Formula & Symmetry & Functional & Remark & Formation energy from the elements [eV per atom] \\
\hline
YGe2 & I4/mmm & RPA@r2SCAN & - & -0.4 \\
BiPd$_8$Si$_2$ & C2/m, #12 & rev-vdW-DF2 & doubtful: it includes the strain energy of another functional's geometry & -0.4 \\